Within DFT (r2SCAN), a neutral aluminum antisite on the antimony site (Al_Sb) (site 2 of 2) in ordered AlP0.25As0.25Sb0.5 (R3m) (32-atom cell) (remark: doubtful) is found to have a total magnetization of the cell of 0.216 Bohr magnetons and a largest on-site spin moment of 0.026 Bohr magnetons.
Si substituting for P in a sheet of P2WO8 (1 in 6) was studied in hybrid DFT (HSE06), where its total magnetization of the cell equals 1 Bohr magnetons.